Calculated properties

When the (Sc_{Hf}–Sc_{Hf}) defect complex in HfZrO₄ in No. 7 (polar orthorhombic phase, Hf and Zr in alternate (001) planes, charge -1, spin 1/2, about C1 symmetry, nucleus: Sc with 7 O at 2.06 to 2.30 Å, part of the defect, 2.25 Å from the atom with the most spin) is calculated with DD-PBE0 on HSE06 geometries (remark: not checked against measurements; this charge is never the stable one), the eQV_zz/h at the ⁴⁵Sc nucleus is 14.1 MHz.
When the band of the bend of SiH bonded to three Si (2 modes per cell) at the reacting site after the step Ge2H6(g) → Ge2H5* + H* (at neighbouring atoms of two dimers in one row (bare Si and bare Ge)) on clean (2 × 1) Si(001) surface (2.4 nm² cell) is calculated with PBEsol (remark: the product may have lower forms), the harmonic band position averaged over modes with intensities as weights is 594 1/cm.
When the reaction Ge-Se + HF → Ge-F + H-Se of one molecule with one Ge-Se bond in GeSe₂ glass (at one 2.37 Å bond picked as typical, with the attacked Ge bonded to 4 Se, and the leaving Se to 2 Ge at an angle of 98° to the bond, at the transition state) is calculated with r2SCAN+rVV10 (remark: a learned potential made the glass; the highest of 2 saddles), the imaginary frequency ν‡ with the rest of the glass network frozen is 700 1/cm, the Ge(attacked)–Se(leaving) distance is 2.57 Å, the Ge···F separation of the attacked centre and the guest molecule's F is 1.99 Å, the separation of the migrating hydrogen from the molecule-derived fluorine is 1.43 Å and the distance between the leaving Se and the transferred H is 1.58 Å.
We ran r2SCAN on r2SCAN+rVV10 geometries on chlorine-doped γ-InSe, R3m, with Cl substituting for 2% of the Se atoms (3.4×10²⁰ /cm³) (bulk layered crystal, periodic array of neutral dopants, site beside 3 In (in its layer's upper half, along z), at the undoped r2SCAN+rVV10 lattice) (remark: the same calculation in HSE06 missed its lab check) and found that its relative change in optical effective mass due to spin-orbit coupling for the undoped host with rigid bands at the same electron density is 0.0 %.
We ran RPBE//rev-vdW-DF2 on the reaction SiH3CH3* → CH3* + SiH3* on Si-terminated TaSi2(10-12) precovered with 7.9 CH3 per nm² (1.53 nm² cell) (remark: not checked against measurements; the surface itself rearranges; the layer rearranges into a lower form than its reference; an adsorbed state may be short-lived; the layer rearranges into a higher form than its reference, and a lower one may exist; the layer has a lower arrangement that the search missed) and found that its ΔE of reaction with adsorbates at infinite separation is 0.63 eV.
We ran harmonic transition-state theory on r2SCAN+rVV10//rev-vdW-DF2 on the elementary step AlH(CH₃)₂* → AlH(CH₃)* + CH₃* on NiAl(110) (Al/Ni termination) precovered with 7.5 CH₃ per nm² (0.94 nm² cell) (remark: the same calculation in rev-vdW-DF2 missed its lab check on clean surfaces' barriers; the layer rearranges into a lower form than its reference; an adsorbed state may be short-lived; the barrier may be far too high, as the path may not begin at the reactant's lowest pose; counts from the reactant's rearranged layer; the top may be too high, as its layer is in a higher form than the reactant's) and found that its log10 of the forward rate constant in s⁻¹ at 200 °C is 4.9, its log10 of the forward rate constant in s⁻¹ at 300 °C is 6.2 and its log10 of the forward rate constant in s⁻¹ at 400 °C is 7.2.
We ran r2SCAN + T-matrix on the point defect Sr_{Si} in zinc blende GeSi (ordered model, neutral, Sr relaxed off the site, like an interstitial beside a vacancy) (remark: not checked against measurements; rough, as its electronic state depends on the k-points; the real, disordered material conducts heat much less well; rough, as an atom is too loosely held to be harmonic; sensitive to a small gap between the defect's levels) and found that its lowest phonon resonance frequency (sharp or broad resonance) in the scattering phase shifts is 0.92 THz.
We ran r²SCAN on Te on O's site in α-Al2O3 in R-3c (net spin 1 μB at charge +3 and 0 μB at charge +2, in a metastable form at charge +2) (remark: one charge is never the lowest (negative U); this method missed its lab check) and found that its (3+/2+) triple donor level above the valence band is 2.82 eV and its (3+/2+) triple donor level below the conduction band is 4.34 eV.
When interstitial H near the interface of Al2O3 on Al0.25Ga0.75N(0001) (0.9 Å into the Al0.25Ga0.75N from interface 2, the N face, (000-1), of Al0.25Ga0.75N against Al2O3, bonded to 1 N at charge +1, bonded to 2 Al at charge -1) is calculated with r²SCAN (remark: one site in one model; shallow levels aren't counted; its depth differs with its charge), the stable defect charge at EF − EV = 0, with EV that of Al₀.₂₅Ga₀.₇₅N is 1 e and the q(EF = E_CBM), Al₀.₂₅Ga₀.₇₅N is -1 e.
When an intermediate formed when WH₂(O)Cl₂ undergoes gas-phase ligand exchange with BH₃ to yield WH₃(O)Cl and BH₂Cl (singlet, with both the old and the new bonds) is calculated with ωB97X-D3(BJ), the entropy relative to the separated reactants at 298 K and 1 bar is -153.5 J/(mol K), the W–B bond length (additional bond between the reactants) is 2.30 Å, the W-B Mayer bond order (extra bond between the reactants) is 0.39, the W–H bond length (additional bond between the reactants) is 2.18 Å, the W-H Mayer bond order (extra bond between the reactants) is 0.18 and the Hirshfeld fragment charge (first reactant) is 0.05 e.
When an O atom (bonded to 3 In and 1 Zn; 2.62 Å from the defect) at an O vacancy (charge 0; the missing O was bonded to 3 In and 1 Ga; nearest metals In at 1.7 Å, In at 2.3 Å, Ga at 2.5 Å, Ga at 2.8 Å and In at 2.8 Å) in amorphous In-Ga-Zn-O (In:Ga:Zn = 2:3:1) is calculated with r²SCAN (remark: not checked against measurements; a learned potential made the glass; with the core hole its sign may differ), the initial-state O 1s binding energy relative to the average for oxygen in the defect-free film is 0.48 eV and the initial-state O 1s core-level shift (CLS) from the same atom's binding energy in the pristine structure is 0.27 eV.
We ran rev-vdW-DF2 on the band of the bend of OH bonded to Si (mixed with the Si-O stretch of OH bonded to Si; motion of the slab's own bonds; one mode per cell) at the reacting site after the step Hf-O-H* + SiMe3(NMe2) → Hf-O-SiMe3* + HNMe2 (earlier: HfCl4 binds at O-H and loses Cl as HCl, then H2O replaces the grafted group's Cl with OH, releasing HCl (three times)) on α-cristobalite SiO₂(101) surface with 4.9 single silanol groups per nm² (1.6 nm² cell) (remark: not checked against measurements; another conformer than in r2SCAN+rVV10; the product may have lower forms) and found that its IR band intensity per simulation cell (electric field along the surface normal) is 110 km/mol.